Formula; Symmetry; Theory; Remark; Result
Sn2(AsO4)(PO4)(OH)2·2H2O; P1; r2SCAN+rVV10; -; "stabilization energy due to electron self-trapping 0.44 eV; electron polaron level below the CBM 2.62 eV"
Lu17Al15O48; R-3; r2SCAN meta-GGA; -; "stabilization energy due to electron self-trapping 0.38 eV; electron polaron level below the CBM 1.62 eV; depth of the small electron polaron state localised on lutetium 1.62 eV"
TaVO5; Pnma; r2SCAN+rVV10; -; "stabilization energy due to electron self-trapping 0.18 eV; electron polaron level below the CBM 1.08 eV; electron self-trapping energy at a metal or metalloid site 0.18 eV"
Na2PaTaO6; P21/c; r2SCAN meta-GGA; -; "stabilization energy due to electron self-trapping 0.89 eV; electron polaron level below the CBM 1.77 eV; electron self-trapping energy at a metal or metalloid site 0.89 eV"
molybdenum(VI) oxide (MoO3); P2/c; r2SCAN meta-GGA; no self-trapped carrier was found; stabilization energy due to electron self-trapping 0.00 eV
Ca2Ge7O16; P-4b2; r2SCAN meta-GGA; no self-trapped carrier was found; "stabilization energy due to electron self-trapping 0.00 eV; electron self-trapping energy at a metal or metalloid site 0.00 eV"
titanium dioxide (TiO2); Pmmn; r2SCAN+rVV10; -; "stabilization energy due to electron self-trapping 0.15 eV; electron polaron level below the CBM 0.58 eV; depth of the small electron polaron state localised on titanium 0.58 eV"
RbNaTiGeO5; Aem2; r2SCAN meta-GGA; -; "stabilization energy due to electron self-trapping 1.07 eV; electron polaron level below the CBM 2.25 eV; electron self-trapping energy at a metal or metalloid site 1.07 eV"